Calculated properties

Calculations on RuO4 adsorbed on a full inhibitor layer of butanethiol (bound by BuSH → C4H9S* + ½ H2; 5.6 per nm²) on bare TiN(100) (1.78 nm² cell) with optB88-vdW//r²SCAN+rVV10 (remark: not checked against measurements; the reference layer relaxed to a lower form) yield an adsorption energy for molecular (undissociated) adsorption, negative if favorable of -0.61 eV.
Calculations on Si(CH3)(OH)2–OSiH3 + HCl (aqueous Si–O cleavage, low-k organosilicate cluster model) (with 3 extra water molecules treated explicitly, 1 mol L⁻¹ preassembled etchant, via an associative pathway) with LC-ωPBE-D3(BJ)/SMD//B3LYP-D4 (remark: this method missed its lab check) yield a free energy of the pre-reaction complex with respect to the isolated reactants at 25 °C of 9.6 kJ mol⁻¹, a ΔG‡(TS1) relative to separated reactants (Si–Cl formation + 2 H transfers, 25 °C) of 82.9 kJ mol⁻¹, a free energy ΔG of the reaction intermediate referenced to infinitely separated reactants (adduct, 25 °C) of 82.8 kJ mol⁻¹ and a relative Gibbs energy of the post-reaction complex (25 °C, separated reactants as zero) of 50.9 kJ mol⁻¹.
With ωB97M-V/SMD//B3LYP-D4, we obtain for the second transition state for In–O bond cleavage in InF2(H2O)-OIn(OH)2(H2O) (In2O3 cluster model) by HCl in aqueous solution (3 further explicit waters, etchant at 1 mol/L, its parts already together, a path on which the metal first binds the new group; at this point: In-O breaks) a Wiberg bond order (WBO) of the indium–oxygen bond to the leaving group of 0.07, an IAO atomic charge at the In centre of 1.51 e and a leaving O atom charge (IAO) of -0.91 e.
Calculations on the reaction SiICH3* → CH3* + SiI* on Si-terminated NbSi2(10-12) with harmonic transition-state theory on rev-vdW-DF2 (remark: this method missed its lab check on barriers; the surface itself rearranges) yield a log10 k_fwd (s⁻¹) at 200 °C of 0.3, a log10 k_fwd (s⁻¹) at 300 °C of 2.4 and a log10 k_fwd (s⁻¹) at 400 °C of 3.8.
With harmonic transition-state theory on rev-vdW-DF2, we obtain for the reaction IrCl(CO)3* + H* → Ir(CO)3* + HCl* on Si-terminated IrSi(011) (axes b < a < c) (remark: this method missed its lab check on barriers; the barrier may be too low, as DFT didn't follow the whole path; a much lower path may exist) a log10 of the forward reaction rate per site in s⁻¹ at unit coverages and 200 °C of 0.1, a log10 of the forward reaction rate per site in s⁻¹ at unit coverages and 300 °C of 2.5, a log10 of the forward reaction rate per site in s⁻¹ at unit coverages and 400 °C of 4.2 and a log10 of the reverse rate constant in s⁻¹ at 300 °C, per site at unit coverages of 6.7.
With HSE06 hybrid DFT, we obtain for polar orthorhombic (Pca21) Hf0.5Zr0.5O2 with V on 12.5% of the cation sites and compensating vacancies on 3.12% of the cation sites (stress-free, one quasi-random Zr14Hf13V4O64 cell, single domain, axis 1 the long one and 3 along the polarization as counted from fluorite) (remark: not checked against measurements; the polar phase is strongly distorted) a piezoelectric stress coefficient e33 of -1.68 C m⁻², a piezoelectric stress coefficient e31 of -2.27 C m⁻², a piezoelectric stress coefficient e32 of -1.19 C m⁻², a piezoelectric stress coefficient e15 of -0.36 C m⁻² and a piezoelectric stress coefficient e24 of 0.36 C m⁻².
Calculations on an Cu adatom at a close-packed step on Cu(100) with Ru at alternate step-edge sites with transition-state theory on PBEsol (remark: the same calculation in r2SCAN+rVV10 missed its lab check on barriers; the added element's arrangement is assumed) yield a downhill hop rate across the step edge, per path, 25 °C of 0.46 s⁻¹, a downhill hop rate across the step edge, per path, 100 °C of 180 s⁻¹, a downhill hop rate across the step edge, per path, 250 °C of 160000 s⁻¹ and a downhill hop rate across the step edge, per path, 400 °C of 7.1e+06 s⁻¹.
With scalar-relativistic CCSD(T), we obtain for the Ca + Ti system (two neutral atoms in free space) (lowest electronic state found, relative to the separated-atom limit) (remark: not checked against measurements; less sure, as one determinant describes the pair poorly) an interaction energy at a separation of 2 Å of 2.718 eV and an interaction energy at a separation of 2.2 Å of 1.868 eV.
Calculations on the reaction HfCl4 → HfCl3* + Cl* at a full inhibitor layer of 2,2,6,6-tetramethyl-3,5-heptanedione (enol) (bound by Hthd → C11H19O2* + ½ H2; 1.3 per nm²) on clean tungsten (110) surface (1.48 nm² slab cell, gas phase at 10 Pa) with transition-state theory on rev-vdW-DF2//r²SCAN+rVV10 (remark: not checked against measurements; from a constrained structure, not a true saddle; the top may be a constrained point on the way into the layer; with estimated vibrations) yield an Arrhenius Ea of the reaction from the adsorbed state at 250 °C of 0.85 eV, a log10 of the first-order rate constant for reaction of the adsorbed species, in s⁻¹, at 250 °C of 3.9, a log kb (base 10, backward reaction, s⁻¹) at 250 °C of -1.1 and a log10 γ (γ = reaction probability per collision) at 250 °C of -9.2.
With r²SCAN on HSE06 geometries, we obtain for B on Si's site next to interstitial H in alpha-quartz SiO2 in P3221 (charge -1, spin 1/2, about C1 symmetry, nucleus: O with 2 Si at 1.60 to 1.61 Å, 2.38 Å from the atom with the most spin) (remark: this charge is never the stable one) a quadrupolar coupling constant χ of oxygen-17 of -5.36 MHz and a Voronoi spin population of the atom of 0.022 electrons.
Calculations on a pair made of a substitutional In impurity and a substitutional In impurity in diamond cubic silicon in Fd-3m (charge -1, spin 1/2, about D3d symmetry, nucleus: Si with 4 Si at 2.34 to 2.36 Å, 5.83 Å from the atom with the most spin, mean of 6 alike) with PBEsol on HSE06 geometries yield a Voronoi spin population of the atom of 0.014 electrons.
With r²SCAN+rVV10 on rescaled r²SCAN geometries, we obtain for B bound to the Rh vacancy in rhodium silicide in Pnma (B adjacent to 3 Si and 2 Rh, including the cost of creating the vacancy, alpha-rhombohedral boron as B source, elemental reservoir for the removed Rh) (remark: not checked against measurements) a heat of solution without zero-point correction of 3.84 eV.
With r²SCAN on r²SCAN+rVV10 geometries, we obtain for the reaction P=O + H2O → P(OH)-OH of one molecule with one P=O bond in phosphosilicate glass (PSG) with P:Si = 1:8 (Si32P4O74 model) (at one 1.45 Å double bond between the attacked P (bonded to 4 O) and O (bonded to 1 P), selected for its low transition state) (remark: not checked against measurements; the glass is a bond-switching model) a pre-reaction complex (PRC) formation energy from the free gas molecule and the empty glass host of -0.37 eV.
Calculations on diffusion of In-site Y via In vacancies in bixbyite indium(III) oxide in Ia-3 (path: the lowest for long-range travel, charge -3) with r2SCAN meta-GGA (remark: a rival form or path lies close; not checked against measurements) yield a migration volume (positive if pressure raises the barrier) of -1.2 Å³, a strain derivative of the migration barrier for biaxial strain in the (001) plane (tensile positive), minimum over orientations of -145 meV/%, a strain derivative of the migration barrier for biaxial strain in the (001) plane (tensile positive), maximum over orientations of 174 meV/%, a lowest (signed) strain coefficient of the migration energy among orientations, under uniaxial tension along [110] of -62 meV/% and an upper limit over orientations of the slope of hopping barrier versus tensile strain, uniaxial loading along [110] of 107 meV/%.
Calculations on interstitial B in wurtzite gallium nitride in P6_3mc with r2SCAN meta-GGA (remark: the spin is unsure; a lower state may be missing) yield a no. of unpaired electrons for defect charge +3 of 0.0, a no. of unpaired electrons for defect charge +1 of 0.0, a no. of unpaired electrons for defect charge 0 of 1, a no. of unpaired electrons for defect charge -1 of 0.0 and an on-site magnetic moment of B in the 0 charge state, integrated over the PAW sphere of 0.13 μB.
With LAK on r²SCAN geometries, we obtain for an O atom (bonded to 2 In, 1 Ga and 1 Zn; 3.23 Å from the defect) at an O vacancy holding one H (charge +1; as H on metal; the missing O was bonded to 3 Ga and 1 Zn; nearest metals Ga at 2.1 Å, Zn at 2.2 Å, Ga at 2.4 Å, Ga at 2.5 Å and Ga at 3.1 Å) in amorphous InGaZnO4 of low density (5.53 g/cm³) (remark: such values missed their lab check; a learned potential made the glass; the structure isn't a minimum in HSE06) an electric quadrupole coupling constant C_Q of the O-17 nucleus of 3.35 MHz.
Calculations on B on Ge's site next to a vacancy of Si in zinc-blende SiGe in F-43m (an ordered alloy, net spin 1 μB at charge 0 and 2 μB at charge -1) with HSE06 hybrid DFT (remark: the spin is unsure; such barriers missed their lab check, and real ones can be far lower) yield a Marcus barrier height for electron trapping at the defect with charge 0 of 0.48 eV and a Marcus barrier height for hole trapping at the defect with charge -1 of 0.14 eV.
Calculations on the gas-phase DEA reaction BFI2 + e⁻ → BFI⁻ + I with B2GP-PLYP-D3(BJ)//ωB97X-D3(BJ) (remark: not checked against measurements) yield a minimum energy thermochemically required for the reaction at 0 K of 1.48 eV.
Calculations on a surface Co atom (bonded to 7 Si, and to Br of the adsorbate; 0.5 Å below the adsorbate-free surface's top heavy atom; one of 2 alike) beside reacted Br2 (split into 2 × Br (on Co and Si)) on pristine CoSi2(111) terminated by a complete Si–Co–Si triple layer (θ = 0.91 nm⁻²) with r²SCAN on r²SCAN+rVV10 geometries (remark: other products may be lower) yield a Bader effective charge of cobalt in the ground state of -0.83 e, a final-state Bader charge of Co, including the core-hole charge of -0.58 e and an initial-state Co 2p3/2 CLS range over like atoms (max − min) of 0.06 eV.
Calculations on a Ga atom (bonded to 4 O at 1.82 to 1.87 Å) (the lower in coupling of 2 such) in amorphous ternary oxide containing indium and gallium in a mole ratio of 1 to 2 (undefected host, quenched structure no. 2) with LAK on r²SCAN geometries (remark: such values missed their lab check; a learned potential made the glass; the sign means little, as η is near 1) yield a ⁷¹Ga quadrupole coupling C_Q (eQV_zz/h) of -18.0 MHz.
With optB88-vdW//rev-vdW-DF2, we obtain for adsorbed Ir(CH2CCH2)(CO)3 on Ir(111) (remark: the same calculation in rev-vdW-DF2 missed its lab check; some starts fell apart, so it may be short-lived) a ΔE_form (ref. Ir(s), CH4(g), H2O(g), H2(g)) of 5.82 eV.
With rev-vdW-DF2//r²SCAN+rVV10, we obtain for Si2H6/m-ZrO2(-111) (clean surface) (molecularly adsorbed at 0.75 per nm²) (remark: not checked against measurements; at best metastable, as a reacted form is lower in r2SCAN+rVV10) an electronic adsorption energy ΔE_ads, exothermic negative of -0.74 eV.
Calculations on adsorbed RuOF4 on Ru(0001) with rev-vdW-DF2 (remark: this method missed its lab check) yield an adsorbate binding energy (negative = attractive) of -4.61 eV and a ΔE_form (ref. Ru(s), HF(g), H2O(g), H2(g)) of 0.11 eV.
With LAK on r²SCAN geometries, we obtain for an O atom (bonded to 4 In; 3.06 Å from the defect) at an O vacancy (charge 0; the missing O was bonded to 1 In and 2 Ga; nearest metals Ga at 1.6 Å, In at 1.6 Å, Ga at 2.7 Å, Ga at 3.0 Å and In at 3.2 Å) in amorphous ternary oxide containing indium and gallium in a mole ratio of 1 to 1 (remark: such values missed their lab check; a learned potential made the glass) an electric quadrupole coupling constant C_Q of the O-17 nucleus of 1.37 MHz.
Calculations on the gas-phase ion-pair formation e⁻ + AlMe3(AsH3) → AlMe3⁻ + AsH3⁺ + e⁻ with r²SCAN-D4//ωB97X-D3(BJ) (remark: not checked against measurements) yield a minimum energy thermochemically required for the reaction at 0 K of 10.00 eV.
Calculations on the surface reaction NH3* → NH2* + H* on the Ni-terminated δ-Ni2Si(100) surface (axes b < a < c) with harmonic transition-state theory on rev-vdW-DF2 (remark: this method missed its lab check on barriers) yield a log10 k_fwd (s⁻¹) at 200 °C of -1.9, a log10 k_fwd (s⁻¹) at 300 °C of 0.5, a log10 k_fwd (s⁻¹) at 400 °C of 2.2, a log10 of the reverse rate constant in s⁻¹ at 300 °C, per site at unit coverages of 1.9 and a log10 of the reactive sticking coefficient at 300 °C of -4.7.
With ωB97M-V/SMD//B3LYP-D4 with 12 explicit outer waters, we obtain for the reaction [Zr(C2H4NO2)(OH)3(H2O)](aq) ⇌ [Zr(C2H4NO2)(OH)4]⁻(aq) + H⁺(aq) (ligand, in any protonation state: glycinate) (remark: this method missed its lab check; the method's mean absolute error on like measurements is 1.6 log units) an acidity constant pK_a at 25 °C of 7.6 and a standard Gibbs free energy of reaction at 25 °C of 43.2 kJ mol⁻¹.
With DD-RSH-CAM, we obtain for interstitial H in C-type scandia (remark: a lower state may be missing; this method missed its lab check) a most positive stable charge of 1 e and a lowest thermodynamically stable charge state of -1 e.
With r2SCAN meta-GGA, we obtain for wurtzite GaN co-doped with Zn (16.7% of cation sites) and Si (16.7% of cation sites) (0 GPa, Ga32Zn8Si8N48 quasirandom supercell, single configuration) (remark: not checked against measurements) a static dielectric constant perpendicular to c at fixed strain of 10.02 and an εzz (static, z ∥ c) at constant strain of 10.99.
Calculations on Co on W's site in WN in Pm-3m (rich limits set by the pure elements or spontaneous vacancies, ignoring other compounds) with RPBE on r²SCAN geometries (remark: not checked against measurements) yield an E_sol(Co), W-rich, μ_Co = E_bulk(Co) of 1.99 eV and an E_sol(Co), N-rich, μ_Co = E_bulk(Co) of 1.52 eV.
Calculations on a pair made of a substitutional S impurity and a substitutional Sb impurity in diamond-cubic germanium in Fd-3m (at the measured lattice, charge +1, C3v symmetry, local vibrational mode: the only one, 2-fold degenerate) with HSE06 hybrid DFT yield a harmonic wavenumber for a supercell of 64 lattice sites with single-k-point sampling of 315 cm⁻¹.
Calculations on the splitting of a free PClBr2 molecule into neutral PBr2 and Cl fragments with PBE0-D3(BJ)//ωB97X-D3(BJ) (remark: not checked against measurements) yield a bond strength (BDE, 0 K) of 3.18 eV.